Compound  Space group  Case  Functional  Result
HfNi$_{2}$Ga  Fm$\bar{3}$m  -  PET-OMAD-S (machine-learned potential)  Hill shear modulus 35.95 GPa; Young's modulus (Voigt–Reuss–Hill average) 100.4 GPa; elastic modulus C$_{11}$ 196.7 GPa; elastic modulus C$_{12}$ 144.5 GPa; elastic modulus C$_{44}$ 44.53 GPa; polycrystalline Poisson's ratio ν (Hill average) 0.397
Pt$_{5}$Au  P4/mmm  +2.4% biaxial strain in the (001) plane  EAM (force field)  lowest ω$_{opt}$(Γ) (< 0 if imaginary) 52.00 cm^-1
SrCaNCl  P$\bar{3}$m1  -  SG4  hole effective mass m$_{h}$* harmonically averaged over directions 3.892 m_e; Hill shear modulus 34.02 GPa; Young's modulus (Voigt–Reuss–Hill average) 84.99 GPa; elastic modulus C$_{11}$ 111.0 GPa; elastic modulus C$_{12}$ 35.52 GPa
AuPt$_{2}$Sn  P4/mmm  -  HSE06  elastic Debye temperature θ$_{D}$ 176.0 K
TaRh$_{2}$Zn  I4/mmm  -  PBEsol  lowest ω$_{opt}$(Γ) (< 0 if imaginary) 133.7 cm^-1
Zn$_{4}$InGaO$_{7}$  P6$_{3}$/mmc  -2.4% biaxial strain in the (11-20) plane  PBEsol  atomic volume 11.5 Å^3/atom
Zr3MoC2N2  P-6m2  -  r2SCAN  ΔE$_{f}$ -1.19 eV/atom
CaInN  P4/nmm  -  PET-OMAD-S (machine-learned potential)  elastic modulus C$_{44}$ 55.09 GPa; polycrystalline Poisson's ratio ν (Hill average) 0.236; isotropic aggregate V$_{P}$ 5.206 km/s; transverse sound velocity v$_{t}$ of the polycrystalline aggregate 3.062 km/s; elastic Debye temperature θ$_{D}$ 385.9 K